Calculations on Ag₃Ge₃Sc₂ [Imma] with r²SCAN yield a formation energy of -0.41 eV atom⁻¹.
With r2SCAN+rVV10, we obtain for AsPd₂ [Cmc2₁] a formation energy of -0.39 eV atom⁻¹.
With r2SCAN+rVV10, we obtain for AlCu₃P₂ [Pmm2] a formation energy of -0.27 eV atom⁻¹.
With r²SCAN, we obtain for Cu₆Sn [P6₃/m] a formation energy of 0.05 eV atom⁻¹.
Calculations on BiLiSe₂ [Fd3̄m] with r2SCAN+rVV10 yield a formation energy of -0.83 eV atom⁻¹.
With r2SCAN+U, we obtain for BaCuFeO₃ [Pc] a formation energy of -1.84 eV atom⁻¹.
Calculations on CoTe₅Ti₂ [Cmcm] with r2SCAN+rVV10 yield a formation energy of -0.59 eV atom⁻¹.
In the lab, MoO3Sr (Pm-3m) shows a formation enthalpy of -306 kcal/mol (298 K). Calculations on MoO₃Sr [C2/c] with r²SCAN yield a formation energy of -2.60 eV atom⁻¹.
With r²SCAN, we obtain for NaBa2B17C [Cm] a formation energy of -0.37 eV atom⁻¹.
With r2SCAN+U, we obtain for BiCu₃F₁₁Fr₂ [Cm] a formation energy of -2.31 eV atom⁻¹.
Calculations on C₂HfO₆ [Pa3̄] with r2SCAN+rVV10 yield a formation energy of -2.19 eV atom⁻¹.
With GGA-PBEsol, we obtain for N₂₄NaSr₁₁Ti₈V₄ [P4mm] a formation energy of -1.35 eV atom⁻¹.
Calculations on FeMnO₂ [C2/m] with r2SCAN+U yield a formation energy of -1.69 eV atom⁻¹.
With r²SCAN, we obtain for Ti2Pt3Ag [Pmmm] a formation energy of -0.81 eV atom⁻¹.
Calculations on InO₄Zn₂ [C2/m] with r²SCAN yield a formation energy of -1.50 eV atom⁻¹.
With r²SCAN, we obtain for Ni₂VW [R3̄m] a formation energy of -0.09 eV atom⁻¹.
With r²SCAN, we obtain for Ag₂GaIr [P4mm] a formation energy of -0.10 eV atom⁻¹.
With r2SCAN+U, we obtain for Fe₃GaO₆ [C2/m] a formation energy of -1.76 eV atom⁻¹.
Calculations on La₂Mg₂Te₅ [Pm] with r2SCAN+rVV10 yield a formation energy of -1.47 eV atom⁻¹.
Calculations on Al₆GaIn₅O₁₈ [P3̄1m] with HSE yield a formation energy of -2.38 eV atom⁻¹.
Calculations on BiB2Se6 [P-1] with r2SCAN+rVV10 yield a formation energy of -0.20 eV atom⁻¹.
Calculations on Cs3CoFe3O8 [Cc] with HSE yield a formation energy of -1.61 eV atom⁻¹.
Calculations on GaInO₅Sr₂ [P2₁/c] with r²SCAN yield a formation energy of -2.49 eV atom⁻¹.
Calculations on Mg2ZnO3 [P-3m1] with r²SCAN yield a formation energy of -2.49 eV atom⁻¹.
Calculations on CaRb₃Te₇Y₃ [R3m] with r2SCAN+rVV10 yield a formation energy of -1.67 eV atom⁻¹.
Calculations on GeN₄Zr₂ [Imma] with r²SCAN yield a formation energy of -1.17 eV atom⁻¹.
Calculations on CuGaS₃Zn [P2₁] with r²SCAN yield a formation energy of -0.79 eV atom⁻¹.
Calculations on Zr2AlSb2 [P-4c2] with r2SCAN+rVV10 yield a formation energy of -0.14 eV atom⁻¹.
With r2SCAN+rVV10, we obtain for AuNNiO₅ [C2] a formation energy of -0.46 eV atom⁻¹.
Calculations on Nb7Ge3 [Pnma] with r²SCAN yield a formation energy of -0.43 eV atom⁻¹.
With r2SCAN+rVV10, we obtain for Rh₂SbTe₆ [Pca2₁] (spin-paired calculation) a formation energy of -0.27 eV atom⁻¹.
Calculations on SSc₂Te₂ [C2/m] with r2SCAN+rVV10 yield a formation energy of -1.67 eV atom⁻¹.